crystal & symmetry & system & theory & result \\
\hline
TaVCo & P4/nbm & - & GGA-PBEsol & lowest Γ-point phonon frequency excluding acoustic modes (imaginary reported as negative) 73.87 1/cm \\
Ta4VC4 (tantalum vanadium carbide) & I4/m, No. 87 & - & MACE-MPA-0 (machine-learned potential) & lowest Γ-point phonon frequency excluding acoustic modes (imaginary reported as negative) 81.42 1/cm \\
Y4ScP5 (yttrium scandium phosphide) & I4/m, No. 87 & - & PET-OMat-S (machine-learned potential) & lowest Γ-point phonon frequency excluding acoustic modes (imaginary reported as negative) 123.9 1/cm \\
C28H20N2O4 & C2/c, No. 15 & at 1.5 GPa & PET-OMat-S+D3(BJ) (machine-learned potential) & lowest Γ-point phonon frequency excluding acoustic modes (imaginary reported as negative) 34.08 1/cm \\
Ti2PtNiSi2 (titanium platinum nickel silicide) & R3m, No. 160 & - & GGA-PBEsol & lowest Γ-point phonon frequency excluding acoustic modes (imaginary reported as negative) 125.5 1/cm; optical absorption threshold at 10 per micron 1.475 eV; R(589 nm) 57.88 %; refractive index at a wavelength of 589 nm 5.503; imaginary part of the refractive index at 589 nm 3.157; refractive index at a wavelength of 193 nm 1.742 \\
Fe-Sn compound Fe2Sn & P-3m1, No. 164 & - & GGA-PBEsol & lowest Γ-point phonon frequency excluding acoustic modes (imaginary reported as negative) 126.7 1/cm \\
KHCl2 & R-3m, No. 166 & - & DFT-LDA & lowest Γ-point phonon frequency excluding acoustic modes (imaginary reported as negative) 104.1 1/cm \\
Ni-Cu-In compound Ni4Cu5In3 & P3m1, No. 156 & - & MACE-MPA-0 (machine-learned potential) & lowest Γ-point phonon frequency excluding acoustic modes (imaginary reported as negative) 43.60 1/cm \\